formula & symmetry & system & functional & remark & result \\
\hline
gaseous Hf(OtBu)3 & - & name: tris(tert-butoxo)hafnium & binary-encounter-Bethe (BEB) theory on Hartree-Fock orbitals with an ωB97M-V threshold & not checked against measurements; Hartree-Fock's electronic state may differ from DFT's & peak total electron-impact ionization cross section 39.6 Å²; electron energy at the peak of the ionization cross section 78 eV \\
O vacancy with added NH near the interface of amorphous HfO$_{2}$ on amorphous In$_{2}$O$_{3}$ & - & d$_{int}$ = 0.0 Å (in a-HfO$_{2}$, from interface #1) & HISS & one site in one model; a metastable level in HSE06; the glass itself may hold the carrier; the passivant doesn't stay bonded at the defect; its depth differs with its charge; the same calculation in HSE06 missed its lab check & transition level above valence band of amorphous In2O3 (+2/+1) 2.47 eV \\
low quartz (SiO$_{2}$) & - & complex of Si-site C and Li at an interstitial site (C$_\text{Si}$–Li$_\text{i}$), charge +1, atom: C with 4 O at 1.37 to 1.43 Å, part of the defect & r²SCAN & - & Bader charge of C (ground state) 2.29 e \\
gas-phase dissociation Ge(NMe2)3 → Ge(NMe2)2 + NMe2 & - & - & B2GP-PLYP-D3(BJ)//ωB97X-D3(BJ) & not checked against measurements & bond dissociation energy at 0 K 1.08 eV \\
free pair of neutral phosphorus and yttrium atoms & - & lowest-energy state found, with respect to the isolated atoms & scalar-relativistic MP2 & not checked against measurements & interaction energy (0.6 Å apart) 651.3 eV; interaction energy (0.7 Å apart) 402.2 eV; interaction energy (0.8 Å apart) 265.2 eV; interaction energy (0.9 Å apart) 176.8 eV; interaction energy (1 Å apart) 116.9 eV; interaction energy (1.1 Å apart) 76.67 eV \\
ZrO$_{2}$:Ca (3.12 cat%) in the monoclinic P21/c phase with compensating V_O on 1.56% of sites & - & in-plane lattice fixed to the polar phase's (001) plane at -1% biaxial strain, most stable orientation of this phase, one Zr$_{31}$CaO$_{63}$ special quasirandom structure & HSE06 on r2SCAN+rVV10 geometries & not checked against measurements & highest filled level relative to the polar Pca21 film's (aligned at the anions) -0.10 eV; lowest empty level relative to the polar Pca21 film's (aligned at the anions) 0.11 eV \\
parallel InSe bilayer at 50% of the interlayer displacement from AbbA BccB to AbbA CaaC stacking & - & site letters run upward through the stack, cations lowercase and anions uppercase & LDA & not checked against measurements & energy relative to AbbA BccB stacking 21.16 meV per unit cell; interlayer spacing between the facing atomic planes 3.035 Å \\
atomic Mo adlayer on Si-terminated Mo$_{3}$Si(110) & - & A = 1.35 nm² & rev-vdW-DF2 & not checked against measurements; lies above a mixture of thinner and denser layers in rev-vdW-DF2 & mean formation energy per adsorbate (3.0 per nm², against Mo(s)) 0.81 eV; mean formation energy per adsorbate (5.9 per nm², against Mo(s)) 0.66 eV; mean formation energy per adsorbate (8.9 per nm², against Mo(s)) 0.65 eV; mean formation energy per adsorbate (10.3 per nm², against Mo(s)) 0.62 eV; mean formation energy per adsorbate (11.8 per nm², against Mo(s)) 0.58 eV; mean formation energy per adsorbate (13.3 per nm², against Mo(s)) 0.55 eV \\
LaPd2Si2 & I4/mmm & (001) top surface, current along [100], single crystal with fully diffuse surfaces & r2SCAN + a Boltzmann size-effect model & not checked against measurements; its bulk resistivity comes from a calculation that missed its lab check & thin-film resistivity at 295 K (5 nm thick) 41.4 μΩ cm; thin-film resistivity at 295 K (10 nm thick) 34.0 μΩ cm; thin-film resistivity at 295 K (20 nm thick) 29.6 μΩ cm \\
wurtzite GaN & #186 & vacant N site (Va$_\text{N}$), charge 0, spin 1/2, about Cs symmetry, nucleus: Ga with 4 N at 1.94 to 1.95 Å, 3.2 Å from the atom with the most spin & HSE06 & the isotropic part lacks core polarization & isotropic ⁶⁹Ga hyperfine coupling a 66.8 MHz; axial ⁶⁹Ga hyperfine coupling b (A∥ = a + 2b) 4.32 MHz \\
a-InGaZnO$_{4}$ (cooling rate 3 K/ps) & - & O atom (bonded to 1 In, 2 Ga and 1 Zn; 3.07 Å from the defect) at interstitial H (charge -1; as H on metal; nearest metals In at 1.8 Å, Ga at 1.9 Å, Ga at 2.5 Å, Ga at 2.8 Å and In at 3.8 Å) & r²SCAN & not checked against measurements; a learned potential made the glass; usually not the lowest form at this charge; includes a lasting rearrangement of the glass; without the cell's charged background, about 0.2 eV higher per unit of positive charge; with the core hole its sign may differ & initial-state O 1s binding-energy shift (relative to its element's mean in the defect-free film) 0.02 eV; initial-state O 1s binding-energy shift (relative to the same atom without the defect) -0.09 eV \\
bare CoSi$_{2}$(111) slab whose topmost trilayer is Si–Co–Si & - & C atom (bonded to 3 F and C) of intact adsorbed CF3COOH, adsorbate coverage of 0.91 per nm² & r2SCAN ΔSCF on r2SCAN+rVV10 geometries & its lab check passed, but had no case like this; at best metastable, as a reacted form is lower & core-level C 1s binding energy (from the Fermi level, calibrated to one measured line) 291.93 eV \\
gaseous GeMe3I & - & name: iodotrimethylgermane & ωB97M-V without VV10//ωB97X-D3(BJ) & - & dipole moment 2.88 D \\
β-Si$_{3}$N$_{4}$(0001) surface with 6.0 NH$_{2}$ and 6.0 NH groups per nm² & - & C atom (in C4H12NSi; bonded to N and 3 C) of the adsorbed product of the step N-H* + SiH2(NHtBu)2 → N-SiH2(NHtBu)* + tBuNH2, adsorbate coverage of 0.67 per nm² & r2SCAN ΔSCF on r2SCAN+rVV10 geometries & its lab check passed, but had no case like this; the product may have lower forms & core-level C 1s binding energy (from the vacuum level of the adsorbate-free surface, calibrated to one measured line) 290.51 eV \\
RhAl & Pm-3m & free-standing 0.63 nm thick (110) film, 3 atomic layers, with 8 H atoms/nm² adsorbed in an ordered layer on the top face & r²SCAN & not checked against measurements & adsorption energy per H atom (against ½ H2, negative if bound, without zero-point energy) -0.47 eV \\
gaseous BH3(AsH3) & - & name: (arsine)trihydridoboron & binary-encounter-Bethe (BEB) theory on Hartree-Fock orbitals with an ωB97M-V threshold & not checked against measurements & peak total electron-impact ionization cross section 8.13 Å²; electron energy at the peak of the ionization cross section 62 eV \\
loss of OH from SiH$_{2}$(OH) to give SiH$_{2}$ in the gas phase & - & - & ωB97M-V//ωB97X-D3(BJ) & not checked against measurements & bond dissociation energy at 0 K 4.12 eV \\
gaseous Nb(NH2) & - & name: amidoniobium & binary-encounter-Bethe (BEB) theory on Hartree-Fock orbitals with an ωB97M-V threshold & not checked against measurements; Hartree-Fock's electronic state may differ from DFT's & peak total electron-impact ionization cross section 9.13 Å²; electron energy at the peak of the ionization cross section 60 eV \\
Ru & #194 & (0001) cleavage through a layer of interstitial C, Γ_C = 3.95 nm⁻² (1 per 4 primitive 2D cells), cell charge q = 0, cleaved between atomic planes spaced by 2.13 Å & RPBE on rescaled r2SCAN geometries & not checked against measurements & change in the rigid work of separation per C atom (from the pure crystal's) -0.66 eV; peak traction (in rigid separation, estimated at r2SCAN's peak opening) 36.7 GPa; relative change in the peak traction (from the pure crystal's, estimated at r2SCAN's peak opening) 5.0 % \\
amorphous oxide of In and Zn in the atomic ratio 1:2 & - & In atom (bonded to 4 O and 1 H; to 4 O without the defect; 1.86 Å from the defect) at interstitial H (charge -1; as H on metal; nearest metals Zn at 1.6 Å, In at 1.9 Å, Zn at 2.7 Å, Zn at 2.8 Å and Zn at 2.8 Å) & r²SCAN & such values missed their lab check, which had only other elements; a learned potential made the glass; the structure isn't a minimum in HSE06; usually not the lowest form at this charge; the sign means little, as η is near 1 & quadrupole coupling C_Q of ¹¹⁵In 305 MHz; field-gradient asymmetry η 0.92 \\
gaseous GaMe & - & name: methylgallium & ωB97X-D3(BJ) & - & Ga-C distance 2.027 Å \\
the aqueous cleavage of the Al-O bond of [Al(OH)3-OSi(OH)3]⁻ (a cluster model of a silicate of Al) by OH⁻ & - & 3 further explicit waters, etchant at 1 mol/L, hydrolysis & LC-ωPBE-D3(BJ)/SMD//B3LYP-D4 & this method missed its lab check; the change with temperature is unreliable; continuum solvation is poor at so high a charge; the metal has fewer neighbors than in many solids, so may react far more easily than its film; the metal may hold too few waters; ωB97M-V's barriers on metals are below measured ones; forms with a further bridge, which can be much lower, were left out & log10 of the Eyring rate per bond in s⁻¹ (80 °C, 1 mol/L of etchant) 4.6 \\
Si–C bond cleavage by aqueous F⁻ in the low-k organosilicate cluster model SiF$_{3}$-CH$_{3}$ & - & 1 further explicit water, etchant at 1 mol/L, associative path & r2SCAN-D4/SMD//B3LYP-D4 & this method missed its lab check; with so few waters the separated reactants lie too high, so the etchant seems too reactive & Gibbs energy of the reactant complex relative to the separated reactants (25 °C) 28.2 kJ/mol; Gibbs energy of the first intermediate relative to the separated reactants (adduct, 25 °C) -46.5 kJ/mol; Gibbs energy of the second intermediate relative to the separated reactants (adduct, 25 °C) -10.6 kJ/mol; Gibbs energy of the third transition state relative to the separated reactants (Si-C breaks and H transfer, 25 °C) 68.8 kJ/mol; Gibbs energy of the product complex relative to the separated reactants (25 °C) -147.9 kJ/mol \\
gas-phase DEA channel Sn(SH)$_{3}$ + e⁻ → Sn(SH)$_{2}$ + SH⁻ & - & - & CCSD(T)//ωB97X-D3(BJ) & not checked against measurements & thermochemical threshold energy at 0 K -1.06 eV \\
Ga(C$_{2}$H$_{5}$)$_{3}$ + HCl → Ga(C$_{2}$H$_{5}$)$_{2}$Cl + C$_{2}$H$_{6}$ (gas-phase protonolysis) & - & - & ωB97X-D3(BJ) & - & reaction entropy at 298 K and 1 bar 4.7 J/(mol K); zero-point contribution to the reaction enthalpy 14.2 kJ/mol \\
In/Nb co-substituted Pca2₁ ZrO$_{2}$ (In on 6.25% of cation sites, Nb on 6.25% of cation sites) & - & fully relaxed, one Zr$_{28}$In$_{2}$Nb$_{2}$O$_{64}$ special quasirandom structure (SQS), single-domain, x_1 along the long axis and x_3 along P, with P referenced to fluorite & HSE06 & not checked against measurements & elastic constant C44 86 GPa; elastic constant C55 75 GPa; elastic constant C66 114 GPa \\
zinc-blende GeSi & F-43m & Zr on Si's site, ordered model, neutral, Zr relaxed off the site & GGA-PBEsol & from a small supercell, whose images affect the defect strongly & distance from Zr to Ge (the 3 nearest Ge among the neighbors of Zr and of its starting site) 2.56 Å; stretching force constant between Zr and Ge (the 3 nearest Ge among the neighbors of Zr and of its starting site) 9.3 eV/Å²; distance from Zr to Ge (the 4th nearest Ge among the neighbors of Zr and of its starting site) 2.93 Å; stretching force constant between Zr and Ge (the 4th nearest Ge among the neighbors of Zr and of its starting site) 2.1 eV/Å²; distance from Zr to Si (the 3 nearest Si among the neighbors of Zr and of its starting site) 3.10 Å; stretching force constant between Zr and Si (the 3 nearest Si among the neighbors of Zr and of its starting site) 1.0 eV/Å² \\
N$_{2}$H$_{4}$* on PhEt-covered Mo(110) (1.7 PhEt nm⁻²) & - & 1.75 nm² cell, PhEt: ethylbenzene & rev-vdW-DF2 & this method missed its lab check on clean surfaces; the search may have missed a lower arrangement of the layer; the clean surface's cell may differ in width & change in adsorption energy from the clean surface (positive if weaker) 0.44 eV \\
H/Si(110) (1 H on each first-layer Si) & - & reaction Si-H* + BuSH → Si-SBu* + H2 (BuSH = butanethiol), supercell area of 1.25 nm² & optB88-vdW//r2SCAN+rVV10 & r2SCAN+rVV10 missed its lab check on barriers & activation barrier (from the adsorbed state) 1.80 eV; transition-state energy (relative to the separated reactants) 1.28 eV \\
SnIrHf & #189 & cell and coordinates from the r²SCAN meta-GGA & r²SCAN & - & ballistic conductance per area (across the (0001) plane) 0.386 ×10¹⁵ S/m²; ballistic conductance per area (across the (10-10) plane) 0.0491 ×10¹⁵ S/m²; ballistic conductance per area (across the (11-20) plane) 0.0491 ×10¹⁵ S/m²; ballistic conductance per area (across the (10-11) plane) 0.334 ×10¹⁵ S/m² \\
gaseous TaF(OH) & - & name: fluoro(hydroxo)tantalum & ωB97M-V//ωB97X-D3(BJ) & the doublet is spin-contaminated, so the true gap may differ much; a ground state's spin is unsure & electronic energy of the doublet relative to the quartet -0.16 eV \\
amorphous oxide of In and Zn in the atomic ratio 1:1 & - & O atom (bonded to 4 In; 1.66 Å from the defect) at interstitial H (charge +1; as a hydroxyl; nearest metals Zn at 2.4 Å, In at 2.5 Å, Zn at 2.6 Å, In at 2.6 Å and In at 2.7 Å) & LAK on r2SCAN geometries & such values missed their lab check; a learned potential made the glass; the sign means little, as η is near 1 & quadrupole coupling C_Q of ¹⁷O 1.23 MHz \\